Simulation summary

formula  space group  theory  result
BYF  C2/m  r2SCAN  RMS atomic displacement (Ba, a axis, 298 K) 0.095 angstrom; rms displacement of Ba along the b axis at 298 K 0.085 angstrom; root-mean-square displacement of barium along the c axis at 298 K 0.096 angstrom; RMS atomic displacement (Y, a axis, 298 K) 0.072 angstrom; rms displacement of Y along the b axis at 298 K 0.073 angstrom; root-mean-square displacement of yttrium along the c axis at 298 K 0.071 angstrom
Na4BiPu3S8  R-3m  r2SCAN  root-mean-square displacement of sulfur along the c axis at 298 K 0.102 angstrom; r.m.s. amplitude of thermal vibration of S transverse to the c-axis at T = 298 K 0.098 angstrom
Ag2TeO5  Cc  r2SCAN  RMS atomic displacement (O, a axis, 298 K) 0.120 angstrom; rms displacement of O along the b axis at 298 K 0.092 angstrom; root-mean-square displacement of oxygen along the c axis at 298 K 0.124 angstrom
Cu4O(PO4)2  Pnma  r2SCAN  RMS atomic displacement (O, a axis, 298 K) 0.078 angstrom; rms displacement of O along the b axis at 298 K 0.098 angstrom; root-mean-square displacement of oxygen along the c axis at 298 K 0.111 angstrom
silver zirconium phosphate  R-3c  r2SCAN  root-mean-square displacement of silver along the c axis at 298 K 0.092 angstrom; r.m.s. amplitude of thermal vibration of Ag transverse to the c-axis at T = 298 K 0.453 angstrom; root-mean-square displacement of zirconium along the c axis at 298 K 0.067 angstrom; r.m.s. amplitude of thermal vibration of Zr transverse to the c-axis at T = 298 K 0.075 angstrom; root-mean-square displacement of phosphorus along the c axis at 298 K 0.083 angstrom; r.m.s. amplitude of thermal vibration of P transverse to the c-axis at T = 298 K 0.074 angstrom
magnesium chromate  Cmcm  r2SCAN  RMS atomic displacement (Mg, a axis, 298 K) 0.085 angstrom; rms displacement of Mg along the b axis at 298 K 0.087 angstrom; root-mean-square displacement of magnesium along the c axis at 298 K 0.079 angstrom; RMS atomic displacement (Cr, a axis, 298 K) 0.064 angstrom; rms displacement of Cr along the b axis at 298 K 0.071 angstrom; root-mean-square displacement of chromium along the c axis at 298 K 0.078 angstrom
Li3AlMo2O6(AsO4)2  P-1  r2SCAN  RMS atomic displacement (Mo, a axis, 298 K) 0.069 angstrom; rms displacement of Mo along the b axis at 298 K 0.067 angstrom; root-mean-square displacement of molybdenum along the c axis at 298 K 0.066 angstrom; RMS atomic displacement (As, a axis, 298 K) 0.062 angstrom; rms displacement of As along the b axis at 298 K 0.062 angstrom; root-mean-square displacement of arsenic along the c axis at 298 K 0.070 angstrom
AlMoO(PO4)2  P4/ncc  r²SCAN+U  root-mean-square displacement of aluminum along the c axis at 298 K 0.081 angstrom; r.m.s. amplitude of thermal vibration of Al transverse to the c-axis at T = 298 K 0.088 angstrom; root-mean-square displacement of molybdenum along the c axis at 298 K 0.102 angstrom; r.m.s. amplitude of thermal vibration of Mo transverse to the c-axis at T = 298 K 0.063 angstrom; root-mean-square displacement of phosphorus along the c axis at 298 K 0.094 angstrom; r.m.s. amplitude of thermal vibration of P transverse to the c-axis at T = 298 K 0.072 angstrom
La13Gd3O24  C2  r2SCAN  RMS atomic displacement (La, a axis, 298 K) 0.072 angstrom; rms displacement of La along the b axis at 298 K 0.072 angstrom; root-mean-square displacement of lanthanum along the c axis at 298 K 0.071 angstrom; RMS atomic displacement (Gd, a axis, 298 K) 0.068 angstrom; rms displacement of Gd along the b axis at 298 K 0.067 angstrom; root-mean-square displacement of gadolinium along the c axis at 298 K 0.069 angstrom
Mn3Pt  P-4m2  r2SCAN  root-mean-square displacement of manganese along the c axis at 298 K 0.074 angstrom; r.m.s. amplitude of thermal vibration of Mn transverse to the c-axis at T = 298 K 0.080 angstrom; root-mean-square displacement of platinum along the c axis at 298 K 0.070 angstrom; r.m.s. amplitude of thermal vibration of Pt transverse to the c-axis at T = 298 K 0.072 angstrom
Sr3MgGeN4  Pnna  r2SCAN  RMS atomic displacement (Ge, a axis, 298 K) 0.066 angstrom; rms displacement of Ge along the b axis at 298 K 0.065 angstrom; root-mean-square displacement of germanium along the c axis at 298 K 0.073 angstrom; RMS atomic displacement (N, a axis, 298 K) 0.090 angstrom; rms displacement of N along the b axis at 298 K 0.079 angstrom; root-mean-square displacement of nitrogen along the c axis at 298 K 0.095 angstrom
CaLa4Si3O13  P63  r2SCAN  root-mean-square displacement of calcium along the c axis at 298 K 0.068 angstrom; r.m.s. amplitude of thermal vibration of Ca transverse to the c-axis at T = 298 K 0.100 angstrom; root-mean-square displacement of lanthanum along the c axis at 298 K 0.067 angstrom; r.m.s. amplitude of thermal vibration of La transverse to the c-axis at T = 298 K 0.074 angstrom; root-mean-square displacement of silicon along the c axis at 298 K 0.068 angstrom; r.m.s. amplitude of thermal vibration of Si transverse to the c-axis at T = 298 K 0.066 angstrom
Co2(AsO4)Cl  P21/m  r²SCAN+U  RMS atomic displacement (Co, a axis, 298 K) 0.084 angstrom; rms displacement of Co along the b axis at 298 K 0.078 angstrom; root-mean-square displacement of cobalt along the c axis at 298 K 0.095 angstrom; RMS atomic displacement (As, a axis, 298 K) 0.074 angstrom; rms displacement of As along the b axis at 298 K 0.069 angstrom; root-mean-square displacement of arsenic along the c axis at 298 K 0.072 angstrom
Gd3InO6  Cmc21  r2SCAN  RMS atomic displacement (O, a axis, 298 K) 0.086 angstrom; rms displacement of O along the b axis at 298 K 0.082 angstrom; root-mean-square displacement of oxygen along the c axis at 298 K 0.079 angstrom
Ca2AlVO5  Cm  r²SCAN+U  RMS atomic displacement (V, a axis, 298 K) 0.055 angstrom; rms displacement of V along the b axis at 298 K 0.068 angstrom; root-mean-square displacement of vanadium along the c axis at 298 K 0.056 angstrom; RMS atomic displacement (O, a axis, 298 K) 0.085 angstrom; rms displacement of O along the b axis at 298 K 0.082 angstrom; root-mean-square displacement of oxygen along the c axis at 298 K 0.092 angstrom
CuGaSeS  Cc  r2SCAN  RMS atomic displacement (Se, a axis, 298 K) 0.090 angstrom; rms displacement of Se along the b axis at 298 K 0.089 angstrom; root-mean-square displacement of selenium along the c axis at 298 K 0.095 angstrom; RMS atomic displacement (S, a axis, 298 K) 0.091 angstrom; rms displacement of S along the b axis at 298 K 0.090 angstrom; root-mean-square displacement of sulfur along the c axis at 298 K 0.089 angstrom
CuPdTeO6  C2/c  r2SCAN  RMS atomic displacement (Cu, a axis, 298 K) 0.095 angstrom; rms displacement of Cu along the b axis at 298 K 0.069 angstrom; root-mean-square displacement of copper along the c axis at 298 K 0.089 angstrom; RMS atomic displacement (Pd, a axis, 298 K) 0.055 angstrom; rms displacement of Pd along the b axis at 298 K 0.055 angstrom; root-mean-square displacement of palladium along the c axis at 298 K 0.067 angstrom
Na3SmBr6  R-3  r²SCAN+rVV10  root-mean-square displacement of sodium along the c axis at 298 K 0.188 angstrom; r.m.s. amplitude of thermal vibration of Na transverse to the c-axis at T = 298 K 0.177 angstrom; root-mean-square displacement of samarium along the c axis at 298 K 0.120 angstrom; r.m.s. amplitude of thermal vibration of Sm transverse to the c-axis at T = 298 K 0.144 angstrom; root-mean-square displacement of bromine along the c axis at 298 K 0.173 angstrom; r.m.s. amplitude of thermal vibration of Br transverse to the c-axis at T = 298 K 0.170 angstrom
Ba2Ta2O7  Cmcm  r2SCAN  RMS atomic displacement (O, a axis, 298 K) 0.079 angstrom; rms displacement of O along the b axis at 298 K 0.090 angstrom; root-mean-square displacement of oxygen along the c axis at 298 K 0.088 angstrom
K2Se2O7  C2/c  r2SCAN  RMS atomic displacement (O, a axis, 298 K) 0.163 angstrom; rms displacement of O along the b axis at 298 K 0.166 angstrom; root-mean-square displacement of oxygen along the c axis at 298 K 0.168 angstrom
sodium titanium phosphate  R-3c  r2SCAN  root-mean-square displacement of oxygen along the c axis at 298 K 0.104 angstrom; r.m.s. amplitude of thermal vibration of O transverse to the c-axis at T = 298 K 0.106 angstrom
gamma-Zn3(PO4)2  P21/c  r2SCAN  RMS atomic displacement (Zn, a axis, 298 K) 0.094 angstrom; rms displacement of Zn along the b axis at 298 K 0.090 angstrom; root-mean-square displacement of zinc along the c axis at 298 K 0.101 angstrom; RMS atomic displacement (P, a axis, 298 K) 0.073 angstrom; rms displacement of P along the b axis at 298 K 0.081 angstrom; root-mean-square displacement of phosphorus along the c axis at 298 K 0.085 angstrom
CsCuO2  Cmcm  r2SCAN  RMS atomic displacement (Cs, a axis, 298 K) 0.152 angstrom; rms displacement of Cs along the b axis at 298 K 0.141 angstrom; root-mean-square displacement of cesium along the c axis at 298 K 0.161 angstrom; RMS atomic displacement (Cu, a axis, 298 K) 0.143 angstrom; rms displacement of Cu along the b axis at 298 K 0.120 angstrom; root-mean-square displacement of copper along the c axis at 298 K 0.084 angstrom
Sn7GeO16  Immm  r2SCAN  RMS atomic displacement (Sn, a axis, 298 K) 0.056 angstrom; rms displacement of Sn along the b axis at 298 K 0.057 angstrom; root-mean-square displacement of tin along the c axis at 298 K 0.047 angstrom; RMS atomic displacement (Ge, a axis, 298 K) 0.062 angstrom; rms displacement of Ge along the b axis at 298 K 0.057 angstrom; root-mean-square displacement of germanium along the c axis at 298 K 0.049 angstrom
FeSc2SnO6  P1  r²SCAN+U  RMS atomic displacement (Fe, a axis, 298 K) 0.071 angstrom; rms displacement of Fe along the b axis at 298 K 0.072 angstrom; root-mean-square displacement of iron along the c axis at 298 K 0.080 angstrom; RMS atomic displacement (Sc, a axis, 298 K) 0.065 angstrom; rms displacement of Sc along the b axis at 298 K 0.066 angstrom; root-mean-square displacement of scandium along the c axis at 298 K 0.070 angstrom
Ca4PdO6  R-3c  r2SCAN  root-mean-square displacement of calcium along the c axis at 298 K 0.076 angstrom; r.m.s. amplitude of thermal vibration of Ca transverse to the c-axis at T = 298 K 0.082 angstrom; root-mean-square displacement of palladium along the c axis at 298 K 0.053 angstrom; r.m.s. amplitude of thermal vibration of Pd transverse to the c-axis at T = 298 K 0.057 angstrom; root-mean-square displacement of oxygen along the c axis at 298 K 0.077 angstrom; r.m.s. amplitude of thermal vibration of O transverse to the c-axis at T = 298 K 0.088 angstrom
BaB2S4  P21/c  r2SCAN  RMS atomic displacement (S, a axis, 298 K) 0.101 angstrom; rms displacement of S along the b axis at 298 K 0.095 angstrom; root-mean-square displacement of sulfur along the c axis at 298 K 0.093 angstrom
AgScZrS4  Imma  r2SCAN  RMS atomic displacement (Ag, a axis, 298 K) 0.118 angstrom; rms displacement of Ag along the b axis at 298 K 0.129 angstrom; root-mean-square displacement of silver along the c axis at 298 K 0.122 angstrom; RMS atomic displacement (Sc, a axis, 298 K) 0.105 angstrom; rms displacement of Sc along the b axis at 298 K 0.098 angstrom; root-mean-square displacement of scandium along the c axis at 298 K 0.100 angstrom
BaCdO2  Pnma  r2SCAN  RMS atomic displacement (Ba, a axis, 298 K) 0.086 angstrom; rms displacement of Ba along the b axis at 298 K 0.082 angstrom; root-mean-square displacement of barium along the c axis at 298 K 0.086 angstrom; RMS atomic displacement (Cd, a axis, 298 K) 0.085 angstrom; rms displacement of Cd along the b axis at 298 K 0.089 angstrom; root-mean-square displacement of cadmium along the c axis at 298 K 0.080 angstrom
Mg2SnF6  P-31m  r2SCAN  root-mean-square displacement of magnesium along the c axis at 298 K 0.118 angstrom; r.m.s. amplitude of thermal vibration of Mg transverse to the c-axis at T = 298 K 0.094 angstrom; root-mean-square displacement of tin along the c axis at 298 K 0.105 angstrom; r.m.s. amplitude of thermal vibration of Sn transverse to the c-axis at T = 298 K 0.110 angstrom; root-mean-square displacement of fluorine along the c axis at 298 K 0.142 angstrom; r.m.s. amplitude of thermal vibration of F transverse to the c-axis at T = 298 K 0.131 angstrom
Ag2CdGeTe4  I-4  r²SCAN+rVV10  root-mean-square displacement of tellurium along the c axis at 298 K 0.147 angstrom; r.m.s. amplitude of thermal vibration of Te transverse to the c-axis at T = 298 K 0.140 angstrom
MgGaRhO4  Imma  r2SCAN  RMS atomic displacement (Rh, a axis, 298 K) 0.051 angstrom; rms displacement of Rh along the b axis at 298 K 0.048 angstrom; root-mean-square displacement of rhodium along the c axis at 298 K 0.051 angstrom; RMS atomic displacement (O, a axis, 298 K) 0.068 angstrom; rms displacement of O along the b axis at 298 K 0.064 angstrom; root-mean-square displacement of oxygen along the c axis at 298 K 0.068 angstrom